Computed values

Task: estimate the vdW-DF-C09 result for Cs8SeSTe2 (No. 10).
Answer: mean electron mass 0.34 electron masses

Task: estimate the rVV10 result for C10H10Cl4N2Pt (No. 12) (P = 6 GPa).
Answer: mean electron mass 1.95 electron masses

Q: What does HSE06 give for AgAuZnSiS4 (No. 82) (+2% (001) biaxial strain)?
A: The mean electron mass is 0.21 electron masses.

Task: estimate the MS-PBEl result for K5CoSeO2 (No. 123).
Answer: mean electron mass 0.85 electron masses

Q: What does r2SCAN give for Ag6AsPO8 (R3) (-4.5% biaxial strain in the (10-10) plane) (remark: doubtful: the cells may differ in a second way, such as a distortion that only some of them made, so their differences needn't come from the stated change)?
A: The mean electron mass is 0.40 electron masses.

Task: estimate the r2SCAN+D3(BJ) result for SiF4 (C2/c) (+2% biaxial strain in the (001) plane, other dimensions held).
Answer: mean electron mass 0.64 electron masses

Task: estimate the HSE06 result for Na2MgSiS4 (No. 121).
Answer: mean electron mass 0.28 electron masses

Task: estimate the r2SCAN+D3(BJ) result for C2H6IN (No. 61).
Answer: mean electron mass 2.47 electron masses